{"formula": "AgInAsCl", "sg": "I212121", "case": "-2% biaxial strain in the (001) plane", "xc": "HSE06@PBE", "remark": "doubtful: the step to a band edge, which was taken from another method's bands, may not hold here", "calculated band gap [eV]": 0.76}